Computed values

compound & symmetry & case & functional & remark & result \\
\hline
Ga₂As₂Se₃Te₃ & P2/m & under uniaxial strain of +1% in the [010] direction & HSE & - & N(E) within ~0.2 eV of EF 0.218 states/eV per atom \\
ordered Hf₁.₅Ti₀.₅Fe & Amm2 & lattice fixed to that of Hf₃TiRu₂ & r²SCAN & - & N(E) within ~0.2 eV of EF 1.041 states/eV per atom; spin polarisation near the Fermi level -37.72 %; maximum local spin moment 1.776 μ_B \\
Ga₂NP & R3m & under 8 GPa pressure & PBEsol+D3(BJ) & - & N(E) within ~0.2 eV of EF 0.069 states/eV per atom \\
AlGa₄N₂As₃ & R3m & under biaxial strain of +2% in the (0001) plane & r²SCAN & - & N(E) within ~0.2 eV of EF 0.061 states/eV per atom; E(ε) − E(0) 8.205 meV atom⁻¹; mean in-plane normal stress in the tension-positive convention 3.639 GPa \\
MnSe (manganese(II) selenide) & P3̄m1 & - & TASK & not the ground state & N(E) within ~0.2 eV of EF 0.513 states/eV per atom; average band velocity magnitude at EF 2.880 10⁵ m/s; spin polarisation near the Fermi level 14.22 %; maximum local spin moment 4.223 μ_B \\
Pb₂Au₂Mg₂Sr & R3̄m & - & optB88-vdW & - & N(E) within ~0.2 eV of EF 0.309 states/eV per atom \\
Zn₄Pt₅Fe & P4/mmm & - & GGA-PBEsol & - & N(E) within ~0.2 eV of EF 0.375 states/eV per atom; spin polarisation near the Fermi level -32.33 %; maximum local spin moment 2.981 μ_B; magnetocrystalline anisotropy energy (positive for an easy axis) -0.129 meV atom⁻¹; magnetocrystalline anisotropy energy density (positive for an easy axis) -1.483 MJ/m³; orbital part of the moment on the most strongly magnetic element 0.071 μ_B \\
Al₃PdRh₂Zr₃ & P6̄2m & - & TPSS & - & N(E) within ~0.2 eV of EF 0.496 states/eV per atom \\
ScAuPb5 & P4/mmm & - & r²SCAN & - & N(E) within ~0.2 eV of EF 0.628 states/eV per atom \\
δ-tungsten mononitride & P6̄m2 & [0001]–[11̄00] shear strain: +6.75% & r²SCAN & - & N(E) within ~0.2 eV of EF 0.523 states/eV per atom; average band velocity magnitude at EF 6.636 10⁵ m/s; E(ε) − E(0) 16.44 meV atom⁻¹; shearing stress 7.491 GPa \\
Ga₂ZnIr₂Co₂Ni & P4mm & - & r²SCAN & - & N(E) within ~0.2 eV of EF 0.445 states/eV per atom; spin polarisation near the Fermi level -39.26 %; maximum local spin moment 1.263 μ_B \\
AlTlPAs & I4₁md & lattice fixed to that of ScAlPAs & TM & - & N(E) within ~0.2 eV of EF 0.372 states/eV per atom \\
Cu₆MoTi₂ & P6/mmm & under 4.5 GPa pressure & SCAN+rVV10 & - & N(E) within ~0.2 eV of EF 0.341 states/eV per atom \\
Hf2InO & P63/mmc & - & LDA & - & N(E) within ~0.2 eV of EF 0.628 states/eV per atom \\
Bi₂SnHg & Fm3̄m & under 3 GPa pressure & HLE17 & doubtful & N(E) within ~0.2 eV of EF 0.643 states/eV per atom; average band velocity magnitude at EF 8.190 10⁵ m/s \\
TiSeTe & P21/m & on the lattice of HfSeTe & optB88-vdW & - & N(E) within ~0.2 eV of EF 0.447 states/eV per atom \\
PdO₂F₅ & P1 & under uniaxial strain of +1.2% in the [001] direction & rev-vdW-DF2 & - & N(E) within ~0.2 eV of EF 0.729 states/eV per atom; E(ε) − E(0) 0.154 meV atom⁻¹; applied uniaxial stress (σ > 0 for tension) 0.264 GPa \\
ordered Hf₀.₅Ti₁.₅P & I4mm & - & r2SCAN+SOC & - & N(E) within ~0.2 eV of EF 0.501 states/eV per atom \\
MoWGe4 & Cmmm & at 8 GPa & GGA-PBEsol & - & N(E) within ~0.2 eV of EF 0.237 states/eV per atom \\
Mo₄Ta₃Hf & P4/mmm & - & r²SCAN & - & N(E) within ~0.2 eV of EF 0.939 states/eV per atom \\
AgPtCuAl5 & P4mm & - & r²SCAN & - & N(E) within ~0.2 eV of EF 0.273 states/eV per atom \\
Cu₅Rh & Amm2 & - & r²SCAN & - & N(E) within ~0.2 eV of EF 0.579 states/eV per atom; energy relative to the C2/m phase 23.46 meV atom⁻¹ \\
NbO (niobium(II) oxide) & Pm3̄m & under uniaxial strain of +1.5% in the [111] direction & MN12-SX & - & N(E) within ~0.2 eV of EF 0.243 states/eV per atom \\
NiVHf₂Si₄ & Pmm2 & lattice fixed to that of Hf₂TiNiSi₄ & LDA & - & N(E) within ~0.2 eV of EF 0.610 states/eV per atom \\